Crystal, Symmetry, Theory, Result
Co3Fe5, #10, DFT-r2SCAN, iron 3d density of states at the Fermi energy per eV per iron atom 0.31; cobalt 3d density of states at the Fermi energy per eV per cobalt atom 0.22
AuScSi, #189, DFT-r2SCAN, scandium 3d density of states at the Fermi energy per eV per scandium atom 0.43; gold 5d density of states at the Fermi energy per eV per gold atom 0.046; silicon 3p density of states at the Fermi energy per eV per silicon atom 0.12